Computed values

[hybrid DFT (HSE06)] sodium metaborate (NaBO2) [Cmc21]: calculated VBM–CBM gap = 5.9 eV
[SCAN+rVV10] cesium rubidium potassium sulfide (CsRb2KS2) [P-4m2]: volume per atom = 39 Å^3/atom
[AM05+SOC] D022 VPd3, (001)-plane biaxial strain: -2%: average DOS within approximately ±0.2 eV of the Fermi level = 0.859 states/eV per atom, highest spin moment of any atom = 0.410 μB, max. abs. orbital moment on a single atom = 0.005 μB
[DFT (PBEsol)] MgCu2GeO4 [I-4]: ΔH_f = -1.4 eV per atom
[PET-OMat-S (machine-learned potential)] ordered Pd2Si0.5Ge0.5 [Imma]: incompressibility = 153 GPa
[DFT (r2SCAN)] strontium magnesium palladium silicide (SrMgPdSi2) [F222]: volume per atom = 20 Å^3/atom
[DFT (LDA)] potassium lithium bismuth arsenide (K2Li4BiAs) [Pmm2] (remark: doubtful: it includes the strain energy of another functional's geometry): mixing enthalpy with respect to Pmmn KLi2Bi and Pmmn KLi2As = 11.54 meV atom⁻¹
[DFT (r2SCAN)] copper indium scandium oxide (Cu3In2ScO6) [C2/m]: calculated VBM–CBM gap = 1.4 eV
[DFT (r2SCAN)] In2Ga2N3Sb [R3m], under 8 GPa: lowest zone-centre optic mode frequency (negative when imaginary) = 24.73 cm^-1
[DFT (PBEsol)] zirconium zinc carbide (Zr2ZnC) [R-3m]: lowest zone-centre optic mode frequency (negative when imaginary) = 118.7 cm^-1, phonon-limited basal-plane resistivity at 300 K = 17.58 μΩ-cm, c-axis ρ_e-ph at 300 K = 39.88 μΩ-cm, e-ph coupling constant = 0.252, electronic mean free path at T = 300 K = 9.289 nm
[DFT (r2SCAN)] Ti2WGe2Si4 [C222]: electron-phonon resistivity at 300 K = 18 μΩ-cm
[hybrid DFT (HSE06)] copper yttrium aluminum oxide (Cu3YAl2O6) [C2/m]: calculated VBM–CBM gap = 3.4 eV
[DFT (LDA)] cesium lithium bismuth bromide (CsLi2BiBr6) [R-3]: volume per atom = 34 Å^3/atom
[DFT (r2SCAN)] ordered In0.5Al0.5P [P-4m2], under 1.5 GPa: calculated VBM–CBM gap = 1.7 eV; vs experimental value: In0.5Al0.5P (alloy, F-43m): smallest direct gap 2.61 eV (film, 6e+17 carriers per cm³, p-type cladding layer in laser structure, photoreflectance)
[PBE0] Mg3O2Se [Cc]: elastic Debye temperature θ_D = 392.4 K
[DFT (r2SCAN)] Ge2Pb7C [R3m]: density = 8.105 g cm⁻³, average nearest-neighbour interatomic distance = 2.669 Å, a = 4.459 Å, length of lattice vector c = 57.38 Å, average distance from the Pb site to the atoms in its nearest-neighbour shell = 2.856 Å
[DFT (r2SCAN)] lithium indium telluride (LiInTe2) [P-3m1]: lowest zone-centre optic mode frequency (negative when imaginary) = 82.10 cm^-1
[hybrid DFT (HSE06)] ZnCd2SSe2 [P3m1] (remark: doubtful: it includes the strain energy of another functional's geometry): ΔH_f = -0.6 eV per atom
[MACE-MPA-0 (machine-learned potential)] In5NP3As [R3m]: volume per atom = 25 Å^3/atom
[DFT (PBEsol)] lead tin sulfide (Pb5SnS6) [P-3m1] (remark: without LO-TO splitting): highest optical phonon frequency at Γ = 234 cm^-1
[DFT (PBEsol)] Cs2TeS2 [Cmc21] (remark: without LO-TO splitting): highest optical phonon frequency at Γ = 325 cm^-1
[MACE-MPA-0 (machine-learned potential)] ordered Sn0.5Ge0.2Si0.3 [Imm2]: lowest zone-centre optic mode frequency (negative when imaginary) = 27.23 cm^-1
[HSE06+BSE] potassium cyanide (KCN) [Pmmn]: binding energy of the lowest Q = 0 exciton = 3.262 eV, E_X (lowest bright state) = 3.894 eV, real part of the complex refractive index at 589 nm with excitonic effects = 1.552; vs experimental value: KCN (Fm-3m): refractive index 1.41 (single crystal, at 589 nm, 298 K)
[hybrid DFT (HSE06)] Ag-In-Sn compound Ag2In3Sn [Fmm2] (remark: doubtful: differences from other cells or methods may come from unequal k-meshes, smearings or other settings): maximum phonon frequency at Γ (simulation cell) = 159.5 cm^-1
[DFT (PBEsol)] chalcopyrite CdSnSb2: volume per atom = 34 Å^3/atom
[DFT (PBEsol)] cesium rubidium lanthanum oxide (CsRbLa2O4) [P-6m2]: ΔH_f = -2.7 eV per atom
[hybrid DFT (HSE06)] sodium lithium strontium bromide (NaLiSrBr4) [Cm], under 2 GPa (remark: without LO-TO splitting): highest optical phonon frequency at Γ = 325 cm^-1
[AM05] Au-Cd compound AuCd5 [P-62m]: average DOS within approximately ±0.2 eV of the Fermi level = 0.204 states/eV per atom
[PET-OMAD-S+D3(BJ) (machine-learned potential)] BaBi2O4 [C2/m], +2.4% biaxial strain in the (100) plane (remark: without LO-TO splitting): highest optical phonon frequency at Γ = 635 cm^-1
[DFT (r2SCAN)] rubidium cesium scandium sulfide (RbCsSc2S4) [P-6m2]: ΔH_f = -2.0 eV per atom
[DFT (r2SCAN)] calcium bismuth selenide (CaBiSe3) [C2/m]: lowest zone-centre optic mode frequency (negative when imaginary) = -31.33 cm^-1
[PBE0] AlBAs2 [Pmn21]: calculated VBM–CBM gap = 1.8 eV